Simulation summary

PBEsol run on ordered Mg₀.₅Zn₀.₅S [P4̄m2], (001) plane strained biaxially by -1% finished: frequency of the lowest Γ-point optical mode (negative values denote imaginary frequencies) = 97.46 1/cm, mean electronic dielectric constant ε∞ = 5.053, long-wavelength index of refraction (isotropic average) = 2.248, birefringence Δn (ne − no) = -0.023
r²SCAN run on ordered Sc₂In₀.₅Al₀.₅ [P6̄m2] finished: frequency of the lowest Γ-point optical mode (negative values denote imaginary frequencies) = 80.74 1/cm
MACE-MPA-0 (machine-learned potential) run on AgMoHf₂ [P4/mmm] finished: frequency of the lowest Γ-point optical mode (negative values denote imaginary frequencies) = 63.47 1/cm
PBEsol run on HfGe₂ [Cmcm], (001) plane strained biaxially by -1.5% finished: frequency of the lowest Γ-point optical mode (negative values denote imaginary frequencies) = 75.94 1/cm